DFT results

compound  symmetry  system  theory  remark  result
cubic K1 La1 Nb1 O6 Ru1  F$\bar{4}$3m, cubic  uniaxially strained by +3% along [111]  PBEsol  -  total magnetic moment per atom 0.09 μB/atom
monoclinic Au1 Bi1 Co2 O4  C2/m, monoclinic  -1% (001) biaxial strain  PBEsol  -  unit-cell parameter a 13.05 Å; unit-cell edge length b 2.924 Å; c-axis length 4.989 Å; mass per unit volume 10.32 g/cm3; mean distance to the closest neighbouring atom 2.005 Å; min. Bi–1NN distance 2.322 Å
SnSi7  P-43m  +0.5% uniaxial strain along [110]  GFN1-xTB (tight binding)  without LO-TO splitting  ω$_{max}$(Γ) 439 cm⁻¹
trigonal As1 Ga1 P2 Sb2  P3m1, trigonal  -  PET-OMat-S (machine-learned potential)  without LO-TO splitting  ω$_{max}$(Γ) 334 cm⁻¹